First-principles data

WCr2S2Se4 in Cm by rVV10 => V/N 20 Å³/atom
InFe7CN in F-43m by PBEsol => net magnetization 1.0 μ_B/atom
W2ZnLa2Ba2O12 in R-3, tungsten-site niobium (Nb_W), 1 out of 4 by r2SCAN => unit cell dimension a 5.704 Å, c lattice constant 27.51 Å, mean dopant–neighbour distance over the 6 closest atoms 2.000 Å, per-atom volume change ΔV/V_0 0.378 %
RhNi3 in Pm-3m by LDA => near-Fermi-level density of states (DOS, window half-width ≈ 0.2 eV) 1.980 states/eV per atom, Fermi-surface average of v_F 2.185 10⁵ m/s, spin polarization near E_F -26.85 %, largest on-site spin moment 0.473 μB
AuZn5 in P21/m, (010) surface, 12.0 Å film by PET-MAD-S 1.6 (machine-learned potential) (remark: doubtful) => surface energy per unit area 0.9 J m-2
Sn2SrBa2Sb4 (010) in C2/m, 8.0 Å slab by r2SCAN+rVV10 => WF 3.4 eV
ZnSc6Te2 (10-10) in P-62m, 6.7 Å slab by BEEF-vdW => near-Fermi-level density of states (DOS, window half-width ≈ 0.2 eV) 1.349 states/eV per atom
InZnPt2Sr in I-4m2, zinc-site copper (Cu_Zn), 1 out of 5 by r2SCAN => unit cell dimension a 4.261 Å, c lattice constant 11.72 Å, mean dopant–neighbour distance over the 8 closest atoms 2.829 Å, per-atom volume change ΔV/V_0 -0.536 %
Hf2Ti2Se7Te in Pm, sheet, 1 layer by r2SCAN+D3(BJ) => formation energy from the elements -1.2 eV atom⁻¹
Au2MgCa in P4/mmm by r2SCAN+SOC => near-Fermi-level density of states (DOS, window half-width ≈ 0.2 eV) 0.365 states/eV per atom, Fermi-surface average of v_F 8.325 10⁵ m/s
TaIr, (101) film, about 11 Å thick ({210} on the underlying cubic axes), with Rh for the outermost Ir by PBEsol => WF 4.6 eV
TiRuRhAl in F-43m, Ga substituting for Al, 1 in 8 by vdW-DF-cx => near-Fermi-level density of states (DOS, window half-width ≈ 0.4 eV) 0.160 states/eV per atom
Fe6Co2PdPtNi6 in Fmm2 by PBEsol+DMFT => largest screened d-shell local moment in the paramagnetic phase 2.595 μB, largest unscreened (instantaneous) d-shell local moment 2.805 μB
Fe5GaAl2 in I4/mmm, neutral Al vacancy, 32-atom cell by HSE12s => near-Fermi-level density of states (DOS, window half-width ≈ 0.4 eV) 0.279 states/eV per atom, spin polarization near E_F -24.60 %, net spin magnetization integrated over the cell 54.01 μB, largest on-site spin moment 3.156 μB
AuBa2Si in R3m, neutral gold vacancy (V_Au), calculated in a cell of 28 atoms by PBEsol => near-Fermi-level density of states (DOS, window half-width ≈ 0.4 eV) 0.770 states/eV per atom
Zn2Pt7 in P-31m by HSE06 => calculated electronic band gap 0.0 eV